PBEsol predicts that Si: the Si(001) surface with 1 Al, 2 O and 1 H added, structure b69216 has an energy change from the start of -1.20 eV.